First-principles data

We ran r2SCAN+rVV10 with spin–orbit coupling on free-standing h-BN monolayer with an Ru adatom (remark: such values missed their lab check) and found that its (+1/0) level relative to the valence band maximum is 0.66 eV, its CTL (+1/0) w.r.t. vacuum is -5.38 eV, its (0/−1) level relative to the valence band maximum is 4.10 eV and its CTL (0/-1) w.r.t. vacuum is -1.94 eV. We ran r2SCAN on an O atom (bonded to 3 In; 3.42 Å from the defect) at interstitial H (charge -1; as a hydroxyl; nearest metals In at 2.5 Å, In at 2.5 Å, In at 2.6 Å, Zn at 2.9 Å and Ga at 3.1 Å) in a-InGaZnO<sub>4</sub> (remark: not checked against measurements; a learned potential made the glass; metals trap two of the electrons, and in HSE06 such forms are almost never as stable as charge +1; includes a lasting rearrangement of the glass; without the cell's charged background, about 0.2 eV higher per unit of positive charge; with the core hole its sign may differ) and found that its initial-state O 1s core-level shift (CLS) from the mean O binding energy in the defect-free film is -0.14 eV and its initial-state ΔBE(O 1s) vs. the same atom without the defect is 0.06 eV. When dissociation of adsorbed SiF<sub>2</sub>N(CH<sub>3</sub>)<sub>2</sub> into SiFN(CH<sub>3</sub>)<sub>2</sub>* and F* on Si-terminated NiSi<sub>2</sub>(111) is calculated with r2SCAN+rVV10//rev-vdW-DF2 (remark: the same calculation in rev-vdW-DF2 missed its lab check), the forward barrier E<sub>a</sub>,fwd, referenced to the adsorbed reactant is 0.74 eV. When STO (Pm-3m) (cubic perovskite structure, in tension along [111], other stresses relaxed) is calculated with r2SCAN (remark: in r2SCAN the structure is unstable, or nearly so, even before it's strained; run without spin, though a magnetic state lies lower at the highest stress), the d(Sr–O) of the most stretched bond at tensile strain ε = 27.5% is 3.256 angstrom, the d(Sr–O) of the most stretched bond at tensile strain ε = 30% is 3.304 angstrom, the d(Sr–O) of the most stretched bond at tensile strain ε = 32.5% is 3.353 angstrom, the d(Sr–O) of the most stretched bond at tensile strain ε = 35% is 3.403 angstrom, the d(Sr–O) of the most stretched bond at tensile strain ε = 37.5% is 3.452 angstrom and the d(Sr–O) of the most stretched bond at tensile strain ε = 40% is 3.502 angstrom. We ran scalar-relativistic PBE0 on a two-atom system of uncharged S and Ni in free space (lowest electronic state found, head-on collision, vs. center-of-mass energy) (remark: not checked against measurements) and found that its classical turning point at 1000 eV is 0.4739 angstrom and its classical turning point at 3000 eV is 0.3185 angstrom. We ran ωB97X-D3(BJ) on gaseous MoOCl3⁻ (triplet, anion of: trichlorooxomolybdenum) and found that its interatomic distance d(Mo-O) is 1.667 angstrom, its molybdenum–chlorine distance (centre to ligand) is 2.357 angstrom, its angle Cl-Mo-Cl is 103 ° and its bond angle ∠(Cl–Mo–O) is 115 °. When the gas-phase dissociative electron attachment e⁻ + SbH2(SiMe3) → SbH(SiMe3) + H⁻ is calculated with PBE0-D3(BJ)//ωB97X-D3(BJ) (remark: not checked against measurements), the thermodynamic energy threshold E<sub>thr</sub> at 0 K is 2.12 eV. We ran LAK with a full core hole on r2SCAN geometries on an O atom (neighbours Ga at 1.86 Å (which has 4 O), Zn at 1.99 Å (4 O), In at 2.17 Å (4 O), Zn at 2.21 Å (5 O); 3.74 Å from the defect) at an O vacancy (charge 0; the missing O was bonded to 2 In and 2 Zn; nearest metals Zn at 1.7 Å, In at 1.8 Å, In at 2.5 Å, Zn at 2.6 Å and Zn at 3.5 Å) in amorphous In-Ga-Zn-O (In:Ga:Zn = 1:1:2) (remark: such values missed their lab check; a learned potential made the glass) and found that its O K-edge absorption onset shift relative to the same atom without the defect is 0.35 eV and its centre-of-gravity shift of the O K-edge absorption spectrum with respect to the same atom in the defect-free cell is -0.03 eV. We ran rev-vdW-DF2 on the transfer of one oxygen atom from O<sub>3</sub>* to the surface, leaving O<sub>2</sub>*, on Ru(0001) initially covered with 1.3 EtCp groups/nm² (surface cell area 1.59 nm²) (remark: this method missed its lab check on clean surfaces' barriers; an adsorbed state may be short-lived; only a state on top of the layer, and a chemisorbed one may have been missed; no saddle, as the path falls straight to the products; a reactant or product has no intact minimum; further bonds break past the saddle) and found that its maximum energy along the proposed path relative to the separately adsorbed products is 0.97 eV. When vacancy-assisted Co migration in tungsten carbide (P-6m2) (on the W sublattice, in a pair with one W vacancy) is calculated with r2SCAN, the Bader atomic charge of cobalt in the transition-state configuration is 0.61 e, the m_Co at the TS is 1.10 Bohr magnetons, the relaxation volume at the saddle point is -2.7 Å3, the closest Co-C contact in the saddle-point configuration is 2.16 angstrom and the closest Co-W contact in the saddle-point configuration is 2.77 angstrom. We ran r2SCAN+rVV10 on MoCl5 adsorbed on bare Ir(111) (1.02 nm² cell) and found that its shortest distance from the molecule's Mo to the surface's Ir is 2.50 angstrom, its shortest distance from the molecule's Cl to the surface's Ir is 2.39 angstrom, its largest relative Mo–Cl bond length change (elongation) in the adsorbed molecule is 15 % and its net QTAIM (Bader) charge of the adsorbed species is -0.53 e. When a Si self-interstitial in calcium monosilicide (Cmcm) is calculated with r2SCAN (remark: not checked against measurements; a lower path may exist; uses lower magnetic states in which it wasn't relaxed), the ΔV<sub>m</sub> (b axis) is -10.7 Å3, the harmonic transition state theory (hTST) attempt frequency for jumps along b is 27 THz and the modulus of the imaginary phonon frequency at the saddle-point configuration, jump along [010] is 2.2 THz. When an isolated pair of neutral Se atoms (lowest electronic state found, the interaction energy over the bare nuclei's repulsion) is calculated with scalar-relativistic r2SCAN (remark: not checked against measurements), the screening function φ(0.6 Å) is 0.0378, the screening function φ(0.7 Å) is 0.0244, the screening function φ(0.8 Å) is 0.0162, the screening function φ(0.9 Å) is 0.0112, the screening function φ(1 Å) is 0.00796 and the screening function φ(1.1 Å) is 0.00569. We ran ωB97X-D3(BJ) on gaseous Hf(SH)⁺ (singlet, cation of: (sulfanyl)hafnium) and found that its interatomic distance d(Hf-S) is 2.292 angstrom. When a Ga atom (neighbours O at 1.88, 1.92, 1.96 and 1.97 Å; H at 1.86 Å; nearest metal In at 3.01 Å; 1.86 Å from the defect) at an O vacancy holding one H (charge +1; as H on metal; the missing O was bonded to 3 In and 1 Ga; nearest metals Ga at 2.0 Å, In at 2.3 Å, In at 2.4 Å, In at 2.5 Å and In at 2.9 Å) in amorphous In-Ga-Zn oxide (In:Ga:Zn = 3:1:1) is calculated with HSE06 on r2SCAN geometries (remark: such values missed their lab check; a learned potential made the glass; the sign means little, as η is near 1), the ⁷¹Ga C_Q is -14.2 MHz and the quadrupolar asymmetry parameter η<sub>Q</sub> is 0.92. We ran ωB97M-V/SMD//B3LYP-D4 with no outer waters on [Au(C<sub>3</sub>H<sub>4</sub>N<sub>2</sub>)(OH)(H<sub>2</sub>O)<sub>2</sub>]2+ (solvent: water) (square planar, singlet, ligand bound by 1 ring N, protonated at ring N; ligand, in any protonation state: pyrazole) and found that its WBI(Au–N_ring) is 0.50, its bond order between gold and coordinated OH⁻ from Wiberg analysis is 0.61, its smallest WBI between Au and a coordinated water molecule is 0.28 and its highest Wiberg bond index (WBI) between Au and a coordinated water molecule is 0.31. When the model's 2 O atoms bonded to two Al and one Si in the amorphous SiO2 on the channel's lower face in a stack of Al2O3/SiO2 on Si(001) is calculated with PBEsol on HSE06 geometries (remark: atoms' shifts narrowly missed their lab check; one small model of the interface; includes this model's interface dipole), the average initial-state O 1s XPS shift from the mean binding energy inside the amorphous SiO<sub>2</sub> on the top side of the channel is 0.26 eV, the minimum initial-state ΔBE(O 1s) vs. the interior average of the amorphous SiO<sub>2</sub> on top of the channel is 0.19 eV and the maximum initial-state contribution to the O 1s chemical shift with respect to the interior average of the amorphous SiO<sub>2</sub> on the channel's upper surface is 0.33 eV. We ran r2SCAN+rVV10 with HSE06 band edges + a hydrogenic model with r2SCAN's band mass on Na at the Sn position in alpha-stannous oxide (P4/nmm) (best-case growth conditions for incorporation, μ_Na = -1.54 eV and μ_Sn = 0 eV with the elemental standard states as zero) (remark: an unsure finite-size correction; not checked against measurements) and found that its formation energy in the 0 charge state with the Fermi level at the valence band maximum is 0.49 eV. We ran LAK on r2SCAN geometries on an O atom (bonded to 1 In and 2 Ga at 1.84 to 2.24 Å) in amorphous In-Ga-Zn oxide (In:Ga:Zn = 1:3:2) (defect-free, quenched sample 2) (remark: such values missed their lab check; a learned potential made the glass) and found that its ¹⁷O NMR quadrupolar coupling parameter C_Q is 5.64 MHz. When W at the B position in zinc-blende boron arsenide (charge state -1, W relaxed off-center, resembling an interstitial–vacancy pair, free-carrier scattering neglected) is calculated with r2SCAN + T-matrix and Boltzmann transport (remark: this method missed its lab check on dopants that give free carriers; rough, as it's largely extrapolated to long waves; rough, as its electronic state depends on the k-points), the κ<sub>L</sub> at room temperature with 1 × 10²¹ defects/cm³ is 21.2 W/mK. When NF<sub>3</sub> on hydroxylated monoclinic HfO<sub>2</sub>(-111) with 2.3 terminal and 2.3 bridging OH per nm² (coverage 0.76 per nm², reacted: split into NF (on O) and 2 × F (on Hf), 2 F-N bonds opened) is calculated with HSE06-D3//r2SCAN+rVV10 (remark: not checked against measurements; other products may be lower), the adsorption energy of the reacted state relative to the gas-phase molecule (negative if exothermic) is -4.09 eV. When the reaction [C6H5N]H* + Ru(EtCp)2 → [C6H5N]Ru(EtCp)* + EtCpH (Ru(EtCp)2 = bis(ethylcyclopentadienyl)ruthenium) at a full inhibitor layer of aniline (bound by aniline + OH* → C6H6N* + H2O; 3.9 per nm²) on amorphous Ta<sub>2</sub>O<sub>5</sub> surface with an OH density of 4.7 nm⁻² (1.27 nm² supercell) is calculated with HSE06-D3(BJ)//r2SCAN+rVV10 (remark: not checked against measurements; one patch of a glass that a learned potential made; the separated products may be too high; the slab has a lower form), the E(separated products) − E(separated reactants) is 2.24 eV. We ran ωB97X-D3(BJ) on gaseous Nb(OEt)4 (name: tetraethoxoniobium) and found that its ZPE is 7.683 eV. When the reaction CH3CH2CHCH2* → CH3CHCHCH2* + H* on Rh(211) is calculated with optB88-vdW//rev-vdW-DF2 (remark: not checked against measurements), the reaction energy for separately adsorbed reactants and products is -0.54 eV. When [WO(HO<sub>2</sub>)(O<sub>2</sub>)<sub>2</sub>(H<sub>2</sub>O)]− in water (distorted pentagonal bipyramidal, singlet, ligand bound by 5 O, protonated at O; ligand, in any protonation state: peroxide) is calculated with B3LYP-D4/C-PCM with no outer waters (remark: a structure keeps a stray imaginary mode), the r(O–H) for the most positive H is 0.971 angstrom, the zero-point energy is 146.3 kJ mol⁻¹ and the CN of W is 7. We ran detailed balance with unit sticking on r2SCAN+rVV10//rev-vdW-DF2 on the IrCl(CO)<sub>3</sub> adsorbate on the Al/Ir-terminated IrAl(110) facet (remark: the same calculation in rev-vdW-DF2 missed its lab check on binding energies; some starts fell apart, so it may be short-lived) and found that its desorption rate constant at 200 °C, log10(k/s⁻¹) is -17.7, its desorption rate constant at 300 °C, log10(k/s⁻¹) is -11.4 and its desorption rate constant at 400 °C, log10(k/s⁻¹) is -6.9. We ran r2SCAN on an In atom (bonded to 5 O; to 6 O without the defect; 3.90 Å from the defect) at an O vacancy holding one H (charge +1; as H on metal; the missing O was bonded to 1 In, 1 Ga and 2 Zn; nearest metals Ga at 1.7 Å, In at 2.2 Å, Zn at 2.9 Å, Zn at 3.0 Å and Zn at 3.0 Å) in amorphous In-Ga-Zn-O (In:Ga:Zn = 3:1:2) (remark: such values missed their lab check, which had only other elements; a learned potential made the glass; includes a lasting rearrangement of the glass) and found that its QCC C_Q for In-115 is -402 MHz and its quadrupolar asymmetry parameter η<sub>Q</sub> is 0.63. We ran ωB97M(2)//PBE0-D3(BJ) on the gas-phase reaction Al(OMe)3 + H2S → Al(OMe)2(SH) + MeOH (remark: not checked against measurements; the saddle lies below the separated products; the reactants first form a complex; the barrier from the reactants' complex may be much higher) and found that its single-step enthalpy of the transition state relative to separated reactants at 298 K is -15.9 kJ mol⁻¹. When an O atom (bonded to 2 In and 1 Ga at 1.89 to 2.19 Å) in amorphous In-Ga-Zn-O (In:Ga:Zn = 2:1:1) (quenched, defect-free, sample ID 4) is calculated with LAK on r2SCAN geometries (remark: such values missed their lab check; a learned potential made the glass; the sign means little, as η is near 1), the ¹⁷O NMR quadrupolar coupling parameter C_Q is 4.66 MHz. We ran a collision-limit estimate on CCSD(T)//PBE0-D3(BJ) on the gas-phase reaction SbCl2 → SbCl + Cl (remark: not checked against measurements) and found that its upper bound on log10(k∞/s⁻¹) at 200 °C is -18.0, its upper bound on log10(k∞/s⁻¹) at 300 °C is -12.2 and its upper bound on log10(k∞/s⁻¹) at 400 °C is -8.0. We ran ωB97M-V//ωB97X-D3(BJ) on gaseous MeNO2 (name: nitromethane) and found that its energy change on structural relaxation of the cation after vertical ionization is -0.32 eV. We ran r2SCAN on r2SCAN+rVV10 geometries on substitutional N_O at the 180° domain boundary on (100) in tetragonal PbTiO<sub>3</sub> (epitaxially strained to SrTiO<sub>3</sub> (a and b fixed), charge state q = -1, defect at fractional coordinates (0, 0.5, 0.5) of the non-polar parent cell, one defect per 65 Å² of wall) (remark: not checked against measurements; uncorrected for its images' field, which can attract the wall) and found that its defect–domain-wall binding energy (positive = attractive) is 0.038 eV and its defect energy offset between the two domains, magnitude is 0.000 eV.